compound  symmetry  system  theory  remark  result
CH4 + bare rutile GeO2(110) system  -  adsorbed without dissociation, 0.93/nm²  r²SCAN+rVV10  -  surface distortion energy 0.01 eV; ΔE_def of the adsorbate 0.02 eV; interaction energy between the distorted adsorbate and distorted surface -0.33 eV; change in nonlocal dispersion energy on adsorption -0.15 eV; change in zero-point energy upon adsorption 0.04 eV; largest harmonic wavenumber of the adsorbed species 3143 1/cm
gas-phase protolysis of the iridium precursor Ir(acac)(cod) by H2O2 to give Ir(OOH)(cod) + Hacac (enol)  -  Hacac: acetylacetone (enol), acac: acetylacetonate, cod: 1,5-cyclooctadiene  transition-state theory with Eckart tunneling on r²SCAN-D4//ωB97X-D3(BJ)  the same calculation in ωB97M-V missed its lab check on rates; in ωB97M-V at 300 °C it's limited by the products' separation, so only an upper bound; a species has a lower, rearranged form; a species is a high-lying singlet, not what would really form  log₁₀[k∞(100 °C)/(cm³ molec⁻¹ s⁻¹)] -22.0; log₁₀[k∞(200 °C)/(cm³ molec⁻¹ s⁻¹)] -19.0; log₁₀[k∞(300 °C)/(cm³ molec⁻¹ s⁻¹)] -17.6; log₁₀[k∞(400 °C)/(cm³ molec⁻¹ s⁻¹)] -17.1
hexagonal TaN  No. 189  vacancy-mediated Be diffusion, occupying the Ta lattice site, associated with a missing Ta atom  DFT (r2SCAN)  not checked against measurements; activation energies built on it missed their lab check  migration energy along [001] 4.74 eV; upper bound on the migration barrier for three-dimensional diffusion 4.76 eV; energy of the highest solute–vacancy exchange transition state above the lowest-energy solute–vacancy pair 2.67 eV
the gas-phase dissociative ionization e⁻ + IrCp(PH3) → IrCp⁺ + PH3 + 2 e⁻  -  -  CCSD(T)//ωB97X-D3(BJ)  not checked against measurements  minimum energy thermochemically required for the reaction at 0 K 8.84 eV
monoclinic HfO2  -  Si(Hf)–Y(Hf), charge 0, spin 1/2, about C1 symmetry, nucleus: Hf with 7 O at 2.02 to 2.32 Å, 2.12 Å from the atom with the most spin  hybrid DFT (HSE06)  a lower, rearranged state exists; the isotropic part lacks core polarization  Hf-177 isotropic HFCC -9.82 MHz; ¹⁷⁷Hf dipolar HFC A_dip (A∥ = A_iso + 2A_dip) 0.69 MHz
partially F-exchanged Cl–Si(100)-(2×1), one Cl per dimer atom before 3.4 exchanges of Cl for F per nm²  -  one impact of a neutral 25 eV Ar atom, 0° incidence, line of flight 1.55 Å from F located 1.5 Å above the top and 1.89 Å from Si located at the top, surface temperature 0 K, at the frame of greatest force on the projectile  DFT (r2SCAN)  not checked against measurements; one trajectory, not a mean  PE vs. resting slab + distant projectile 13.00 eV
amorphous In2O3  -  In atom (bonded to 6 O at 2.12 to 2.29 Å), defect-free, melt-quenched sample 6  LAK on r²SCAN geometries  such values missed their lab check, which had only other elements; a learned potential made the glass; the sign means little, as η is near 1  ¹¹⁵In NQCC (C_Q) 153 MHz
hexagonal La2O3  No. 164  Al(La)–Y(La), charge -1, spin 1/2, about Cs symmetry, nucleus: Y with 7 O at 2.20 to 2.99 Å and 1 Al at 3.19 Å, part of the defect and with the most spin  PBEsol on HSE06 geometries  the isotropic part lacks core polarization  isotropic HFCC of ⁸⁹Y -9.19 MHz; ⁸⁹Y uniaxial hyperfine constant (A∥ − a_iso)/2 -1.16 MHz
trigonal Ta2N  No. 164  freestanding (01-11) thin film (t = 1.17 nm), 15 atomic planes, both surfaces ending in Ta 0.18 Å above the adjacent N plane as cut  PBEsol on rescaled r²SCAN geometries  not checked against measurements  formation energy per atom relative to the parent bulk crystal at 0 K 0.299 eV/atom; (E − E_bulk)/A at 0 K (A the nominal surface area) 2.12 J/m^2
adsorbed diethylzinc on clean InAs(110)  -  adsorbed without dissociation, 0.64/nm²  r²SCAN+rVV10  -  total Bader charge summed over the adsorbate atoms, net of nuclear charge -0.06 e; adsorbate-induced shift of the vacuum level -0.23 eV
reaction Ni(acac)2* → Ni(acac)* + acac* on Al/Ni-terminated NiAl(110) precovered with 1.2 acac per nm²  -  1.64 nm² cell, acac: acetylacetonate  r²SCAN+rVV10//rev-vdW-DF2  the same calculation in rev-vdW-DF2 missed its lab check on clean surfaces' barriers; the barrier may be far too high, as the path may not begin at the reactant's lowest pose; the path may rise further; only an estimate, as no saddle converged  activation energy (Ea) relative to the adsorbed reactant state 0.83 eV; ETS − E(gas-phase reactant) -1.56 eV
model 4 of SiO2 on polar 4H-SiC surfaces  -  C atom (bonded to 2 H at 1.09 to 1.10 Å and 2 C at 1.61 Å; bonded to the added H; 0.5 Å into the 4H-SiC from the interface at the Si face (0001) of 4H-SiC) at a regular C-C bond with added 2 H (charge 0; 0.6 Å into the 4H-SiC from the interface at the Si face (0001) of 4H-SiC) in a stack  PBEsol ΔSCF on HSE06 geometries  atoms' shifts narrowly missed their lab check; one small model of the interface; the named bond stays whole, and another breaks  C 1s core-level shift relative to the mean binding energy inside defect-free 4H-SiC 2.11 eV; initial-state (IS) core-level shift ΔEIS of C 1s, with the mean binding energy inside defect-free 4H-SiC taken as zero 1.43 eV; C 1s CLS, final-state part (ref. mean line inside defect-free 4H-SiC) 0.68 eV
clean Ir(111) surface  -  band of the bend of CH bonded to two C and Pt (mixed with the C-C stretch of CH bonded to two C and Pt; the 2nd highest in wavenumber of 4 such; one mode per cell) at the reacting site after the step Pt(MeCp)Me3 → C9H15Pt* + H* (Pt(MeCp)Me3 dissociates at a C-H bond of the ring's methyl), slab model with a cell area of 1.0 nm²  r²SCAN+rVV10  not checked against measurements; the product may have lower forms  absolute IR intensity A per cell (E-field perpendicular to the surface) 0.4 km/mol
splitting of surface-bound Co(CH2CHCH2)(CO)3 into surface-bound Co(CH2CHCH)(CO)3 and H on the Co/Si-terminated (100) face of CoSi already carrying 6.4 adsorbed chlorine atoms per square nanometer  -  periodic surface cell of 1.56 square nanometres  r²SCAN+rVV10//rev-vdW-DF2  the same calculation in rev-vdW-DF2 missed its lab check on clean surfaces' barriers; the barrier may be too high, as the path starts above the reactants' lowest state; the surface itself rearranges; the layer rearranges into a higher form than its reference, and a lower one may exist; the slab's lower magnetic state isn't used  difference in gas-referenced transition-state energy between the covered and clean surfaces (covered − clean) 1.69 eV
α-cristobalite SiO2(101) surface with 4.9 single silanol groups per nm²  -  band of the Zr-N stretch of N bonded to two C and Zr (mixed with the skeletal bend at N bonded to two C and Zr; the lower in wavenumber of 2 such; one mode per cell) at the reacting site after the step O-SiMe3* + ZrCp(NMe2)3 → O-Zr(C5H5)(NMe2)2* + SiMe3(NMe2) (earlier: SiMe3(NMe2) binds at O-H and loses NMe2 as HNMe2), slab model with a cell area of 1.6 nm²  rev-vdW-DF2  not checked against measurements; the product may have lower forms  absolute IR intensity A per cell (E-field perpendicular to the surface) 0.0 km/mol
a-In-Ga-O (cation ratio In:Ga = 2:1)  -  O atom (of a hydroxyl; neighbours Ga at 1.98 Å (which has 5 O), In at 2.11 Å (6 O), In at 2.22 Å (6 O); H at 1.004 and 2.26 Å; 1.0 Å from the defect) at two interstitial H from a split H2 (charge 0; as one H on metal and a hydroxyl; the metals nearest to either H are In at 1.7 Å, Ga at 2.5 Å, In at 2.7 Å, In at 2.8 Å and In at 3.0 Å)  HSE06 on r²SCAN geometries  such values missed their lab check; a learned potential made the glass  NQCC C_Q for ¹⁷O -4.66 MHz; η (EFG) 0.27
fluorinated monoclinic ZrO2(-111) surface at a F coverage of 18.0 nm⁻²  -  reaction ZrBr3* + F* + SiBr4(g) → ZrBr4* + SiFBr3(g) at a top Zr atom (originally bonded to 6 F; already out on the surface, 6.4 Å from its lattice site), 1.33 nm² cell of a rebuilt version of the surface  r²SCAN+rVV10  not checked against measurements; a state may be metastable; the surface has many rebuilt forms, and lower ones may exist; the surface is metastable, as it has a lower form  ΔE_uptake of the ligand -0.05 eV
zircon-type ZrSiO4  -  La(Zr)–P(Si), charge -2, atom: O with 1 P at 1.57 Å, 1 Zr at 2.25 Å and 1 La at 2.35 Å, 1.5 Å from the defect  r²SCAN ΔSCF  such values missed their lab check  ΔEB(O 1s) relative to the perfect crystal -0.46 eV; initial-state O 1s binding-energy shift with respect to the pristine crystal -0.42 eV; screening contribution to the O 1s binding-energy shift with respect to the pristine crystal -0.04 eV
one added water molecule (whole or as two hydroxyls) in amorphous In-Zn oxide (In:Zn = 1:3)  -  charge 0, as two hydroxyls, with O bonded to Zn at 2.00 Å, In at 2.14 Å, Zn at 2.15 Å, and O bonded to Zn at 1.94 Å, Zn at 2.02 Å, Zn at 2.10 Å  DFT (r2SCAN)  a learned potential made the glass  harmonic wavenumber of the highest localised defect vibration (host immobilised) 2910 1/cm; mean atoms-in-molecules (AIM) charge of that oxygen -1.29 e
dissociation of adsorbed CH3CH2I into adsorbed CH2CH2I and H on F-precovered Ru(0001) (11.8 F atoms per nm²)  -  periodic surface cell of 1.02 square nanometres  harmonic transition-state theory on r²SCAN+rVV10//rev-vdW-DF2  the same calculation in rev-vdW-DF2 missed its lab check on clean surfaces' barriers; the barrier may be far too high, as the path may not begin at the reactant's lowest pose  log10 of the forward rate constant in s⁻¹ at 200 °C -5.0; log10 of the forward rate constant in s⁻¹ at 300 °C -2.1; log10 of the forward rate constant in s⁻¹ at 400 °C 0.0; log10 of the backward rate constant in site⁻¹ s⁻¹ at 300 °C and unit coverages 13.1; common logarithm of the reaction probability per surface collision from the gas phase at 300 °C, layer blocking not included -6.9
elementary step Si2H6* → SiH3SiH2* + H* on the Si termination of tetragonal WSi2(112) at 12.9 nm⁻² O precoverage  -  periodic surface cell of 1.24 square nanometres  RPBE//rev-vdW-DF2  not checked against measurements; the surface itself rearranges; may include a further rebuilding of the surface  reaction energy for separately adsorbed reactants and products -0.12 eV
Ge:Cd (Fd-3m, [Cd] = 3.4×10²⁰ cm⁻³, 0.781% of Ge sites)  -  periodic charge-neutral doping, pristine r2SCAN lattice constants, SOC not included, using the L-valley conduction band edge  TASK on r²SCAN geometries  not checked against measurements  dopant-induced energy shift of the lowest-lying state split from the valence-band edge -0.408 eV; spectral weight carried by the lowest component of the split valence band maximum 24 %; shift caused by doping in the second lowest of the levels split from the top of the valence band 0.216 eV; Bloch spectral weight of the second level of the split VBM in order of increasing energy 75 %
TiCl4⁻ formation by DEA to TiCl4(py) with loss of pyridine in the gas phase  -  py: pyridine  ωB97M-V//ωB97X-D3(BJ)  not checked against measurements  minimum energy thermochemically required for the reaction at 0 K -2.46 eV
Si–Br bond rupture by F⁻(aq) in the post-halogen-etch silicon model cluster Si(SiH3)3–Br  -  extra explicit waters: 4, etchant: 1 M, mechanism: associative  ωB97M-V/SMD//B3LYP-D4  this method missed its lab check; rough, as its top isn't a saddle  overall free-energy barrier ΔG‡ (25 °C, largest climb from the reactants or any earlier minimum) 22.2 kJ mol⁻¹; log10 of the per-bond transition state theory rate in s⁻¹ at 25 °C in 1 M etchant 8.9; log10 of the dilute-limit bimolecular TST rate constant per bond in M⁻¹ s⁻¹ at 25 °C 8.9